HSE06 predicts that N_O close to the interface of the a-SiO2/a-InGaZnO4 heterostructure, model no. 2 (distance from interface 1 into the amorphous InGaZnO4: 6.4 Å) (remark: one site in one model; a metastable level; this method missed its lab check) has an E_t − E_v (0/-1), a-InGaZnO4 of 1.24 eV.